Calculated properties

Crystal, Symmetry, Theory, Remark, Phonon-limited mean free path of electrons at 300 K [nm], Phonon-limited resistivity at 300 K [μΩ cm], measured
L10 NiPt, "P4/mmm, #123", "phonons alone in PBEsol, with the spins held in order, at 300 K", -, 24.4, 4.42, -
YMn4In4Al4, I4/mmm, "phonons alone in PBEsol, with the spins held in order, at 300 K", relaxed again to a volume 8% smaller than its try's, 7.5, 35.01, -
D019 Fe3Ge, "P63/mmc, #194", "phonons alone in PBEsol, with the spins held in order, at 300 K", -, 8.9, 19.36, -
Fe14CoGa, "Cmmm, #65", "phonons alone in PBEsol, with the spins held in order, at 300 K", -, 8.1, 17.98, -
Fe2CoAl, "Immm, #71", "phonons alone in PBEsol, with the spins held in order, at 300 K", -, 10.8, 10.82, -
Sc3Fe7B2, "R-3m, #166", "phonons alone in PBEsol, with the spins held in order, at 300 K", -, 4.5, 50.31, -
Fe3Co4, "I4/mmm, #139", "phonons alone in PBEsol, with the spins held in order, at 300 K", -, 63.2, 2.38, -
CuAl2-type Fe2B, -, "phonons alone in PBEsol, with the spins held in order, at 300 K", -, 6.5, 16.54, resistivity 38 μΩ cm (293 K)